Simulation summary

crystal, system, theory, remark, result
amorphous indium gallium zinc oxide with an atomic ratio of In:Ga:Zn = 2:2:1, "Ga atom (bonded to 5 O; 3.93 Å from the defect) at interstitial H (charge -1; as H on metal; nearest metals Zn at 1.6 Å, In at 1.9 Å, In at 3.0 Å, Zn at 3.3 Å and Zn at 3.3 Å)", r²SCAN, such values missed their lab check; a learned potential made the glass; usually not the lowest form at this charge; includes a lasting rearrangement of the glass, ⁷¹Ga quadrupole coupling C_Q (eQV_zz/h) -5.1 MHz; asymmetry parameter of the nuclear quadrupole interaction 0.62
"polar ZrO2 (Pca2_1, No. 29) with 12.5% La occupancy of the cation positions, the dopants grouped on adjoining sites and 3.12% of the O positions left empty to compensate", "relaxed lattice, Zr28La4O62 simulation cell", HSE06, not checked against measurements; the polar phase is strongly distorted, lattice constant a 5.304 Å; b 5.133 Å; unit-cell edge c 5.181 Å